DD-PBE0 on HSE06 geometries predicts that calcium replacing gallium paired with lithium replacing gallium (CaGa–LiGa) in beta-Ga2O3 (charge 0, spin 1/2, on the Ga site with 4 O at a mean 1.84 Å and the Ga site with 6 O at a mean 2.00 Å, about C1 symmetry, nucleus: Ga with 6 O at 1.92 to 2.18 Å, 2.18 Å from the atom with the most spin) has a nuclear quadrupole coupling constant (NQCC) of gallium-69 of 19.1 MHz and a Voronoi spin population of the atom of -0.001 electrons.

PBEsol on HSE06 geometries predicts that indium replacing gallium paired with magnesium replacing gallium (InGa–MgGa) in GaN (charge 0, spin 1/2, about C1 symmetry, nucleus: Ga with 4 N at 1.91 to 1.96 Å, 1.91 Å from the atom with the most spin, the 3rd highest in isotropic coupling's size of 3 such) (remark: may not be the lowest state of this charge; the cell is far too small for this state; not a gapped ground state in this method; sensitive to the k-mesh) has a nuclear quadrupole coupling constant (NQCC) of gallium-69 of -9.17 MHz and a Voronoi spin population of the atom of 0.000 electrons.